Calculated properties

HfMoSi<sub>4</sub> (space group Cmme, orthorhombic) by DFT-r2SCAN => crystal density 7.284 g cm⁻³, avg. NN distance r<sub>NN</sub> 2.608 Å, unit-cell parameter a 4.622 Å, unit-cell edge length b 8.148 Å, c-axis length 9.364 Å, mean distance between the hafnium site and the 10 closest atoms 2.745 Å
AlCuTi<sub>2</sub> (space group P4mm, tetragonal) by DFT-PBEsol => crystal density 5.207 g cm⁻³, avg. NN distance r<sub>NN</sub> 2.646 Å, unit-cell parameter a 2.847 Å, c-axis length 7.330 Å, mean distance between the aluminum site and the 14 closest atoms 2.871 Å